formula; space group; functional; formation energy per atom [eV atom⁻¹]
Mn₂NiBe; P4/mmm; r2SCAN+rVV10; -0.18
ErScCuZn; P4/nmm; GGA-PBEsol; -0.30